First-principles data

When CaPdF4 (I4/mcm) is calculated with r2SCAN+rVV10, the bulk modulus is 91 GPa.